reaction Ru(Me-amd)2(CO)2(g) + 4 NH3(g) → Ru(s) + 8 HCN(g) + 2 CO(g) + 11 H2(g), Me-amd: N,N'-dimethylacetamidinate by ωB97M-V with measured sublimation enthalpies (remark: this method missed its lab check) => reaction enthalpy at 298 K 13.91 eV
the reaction MoF6(g) + 3/4 Si2Cl6(g) + 9/4 H2(g) → Mo(s) + 3/2 SiF4(g) + 9/2 HCl(g) by ωB97M-V with measured sublimation enthalpies (remark: this method missed its lab check) => reaction enthalpy at 298 K -5.16 eV
reaction Rh(acac)(CO)2(g) + 3 N2H4(g) → Rh(s) + 4 CO(g) + 7/2 H2(g) + 3 N2(g) + 3 CH4(g), acac: acetylacetonate by ωB97M(2) with measured sublimation enthalpies (remark: the same calculation in ωB97M-V missed its lab check) => reaction enthalpy at 298 K -2.91 eV